Ce2GeBr2 (space group R-3m) by r2SCAN+rVV10 -> net magnetization 0.00 μ_B/atom
GaScSr2O5 (space group #46), Ni replacing Sc, growth conditions giving the lowest defect formation energy by r2SCAN with HSE06 band edges -> defect formation energy with EF halfway between the VBM and CBM 0.01 eV
orpiment (As2S3) (space group P21/c) by r2SCAN + SOC -> relaxation-time-normalized electrical conductivity of the undoped crystal along its most conductive axis at 900 K 3.4e-05 ×10¹⁸ per Ω m s, second-largest principal value of intrinsic σ/τ at 900 K 2.1e-05 ×10¹⁸ per Ω m s, undoped electrical conductivity over relaxation time along the third principal axis at 900 K 1.8e-05 ×10¹⁸ per Ω m s
IrSr8Ba6 (space group #148) by r²SCAN -> Vzz(Ba) 2.28 ×10²¹ V/m², Ba quadrupolar coupling constant CQ (absolute value) 13.0 MHz, highest NQR transition frequency for Ba 7.25 MHz, Vzz(Ir) 0.93 ×10²¹ V/m², η of the EFG at Ir 0.00
ZWP (space group #60), C replacing O, on the 8d position, fractional coordinates 0.07, 0.35, 0.87 by r2SCAN with HSE06 band edges -> E_ZPL (hole capture, initial charge 0) 2.81 eV
Tl2NiSe2O6 (space group #12) by r2SCAN+U+rVV10 shifted to the HSE06 gap -> zero-frequency electronic refractive index 2.05, electronic part of the relative permittivity (εel) 4.19, refractive index at 589 nm 2.12, Δn(λ → ∞) 0.128, birefringence at 589 nm 0.132, direct absorption edge (α = 1 μm⁻¹) 2.86 eV
Sn3HgTl2Br8 (space group #160) by r2SCAN+rVV10 -> Vzz(Hg) -6.02 ×10²¹ V/m², η of the EFG at Hg 0.00, Hg quadrupolar coupling constant CQ (absolute value) 56.3 MHz, highest NQR transition frequency for Hg 28.2 MHz
Rb2Li2RhO4 (space group C2/m) by r2SCAN shifted to the HSE06 gap -> refractive index at 589 nm 1.95
ZnIr2Rh3 (space group #123), iridium-193 Mössbauer spectra by r²SCAN -> quadrupole splitting ΔEQ of Ir -0.17 mm/s, Vzz(Ir) -1.13 ×10²¹ V/m², η of the EFG at Ir 0.00
IrRhTi4 (space group #123), iridium-193 Mössbauer spectra by r²SCAN -> quadrupole splitting ΔEQ of Ir -1.66 mm/s, Vzz(Ir) -10.8 ×10²¹ V/m², η of the EFG at Ir 0.00
Cu2Pd9Rh (space group #123) by r2SCAN + SOC -> magneto-crystalline anisotropy energy density K_MCA 0.076 MJ/m³, MCA energy 0.082 meV per magnetic atom
NbHgBr6 (space group #12) by r2SCAN+rVV10 shifted to the HSE06 gap -> refractive index at 589 nm 4.08